With PBEsol ΔSCF on r²SCAN+rVV10 geometries, we obtain for a surface Ru atom (bonded to H and 9 Ru; 1.2 Å below the adsorbate-free surface's top heavy atom) beside reacted HBr (split into Br (on Ru) and H (on Ru)) on Ru(0001), with a quarter layer of O in hcp hollows (2×2) (coverage 0.99 per nm²) (remark: other products may be lower) a core-level Ru 3d5/2 binding energy (from the Fermi level, calibrated to one measured line) of 279.49 eV and a core-level Ru 3d5/2 binding-energy shift (relative to the substrate's own line) of -0.50 eV.